DFT results

Within ωB97M-V//r2SCAN+rVV10, the reaction InCH3(g) → InCH3* (adsorption of a growth species) on adsorbate-free GaN(10-10) (1.32 nm² supercell) (remark: not checked against measurements) is found to have an energy of adsorption (negative when energetically favourable) of -2.18 eV.